| Compound | Symmetry | System | Theory | Remark | Highest phonon wavenumber at q = 0 (without LO–TO splitting) [cm⁻¹] |
|---|---|---|---|---|---|
| NbMoSeTe3 | P3m1 | -3% biaxial strain in the (0001) plane | rVV10 | without LO-TO splitting | 273 |
| triclinic SbI3Br2Cl6 | P-1 | at 4.5 GPa | r2SCAN+D3(BJ) | without LO-TO splitting | 383 |
| NiCu2Al | P4/mmm | - | GGA-PBEsol | without LO-TO splitting | 321 |
| ZrPd2Au | I4/mmm | at 5 GPa | r²SCAN | without LO-TO splitting | 188 |
| rhombohedral CaBi2SnO6 | R3 | -0.5% uniaxial strain along [11-20] | r²SCAN | without LO-TO splitting | 622 |
| hexagonal Eu2PdCuP2 | P-6m2 | - | MACE-MPA-0 (machine-learned potential) | without LO-TO splitting | 289 |
| Sc4AuGa3 | P4/mmm | - | PET-MAD-S 1.6 (machine-learned potential) | without LO-TO splitting | 245 |
| rhombohedral MgIn2P2 | R-3m | - | GGA-PBEsol | without LO-TO splitting | 277 |
| delta′-dititanium nitride | I41/amd | +2% biaxial strain in the (001) plane, other dimensions held | GGA-PBEsol | without LO-TO splitting | 644 |
| monoclinic In3AlS6 | Cm | at 4 GPa | PET-OMat-S+D3(BJ) (machine-learned potential) | doubtful; without LO-TO splitting | 545 |
| Rb4Li2BiSb | Amm2 | -1.5% uniaxial strain along [001] | r²SCAN | without LO-TO splitting | 434 |
| In2GaP3 | I-4m2 | -2.25% biaxial strain in the (001) plane | r²SCAN | without LO-TO splitting | 363 |